Calculated properties

GGA-PBEsol gives the MgGeAs2 (010) surface (space group No. 33) (8.4 Å slab) a calculated direct band gap of 1.256 eV.